Computed values

1. Co2NiIn3 (space group P4/mmm): PBEsol+SOC magnetization M 0.20 μB/atom
2. SnMoS2Se2 (space group P3m1, trigonal): optB88-vdW computed band gap 0.00 eV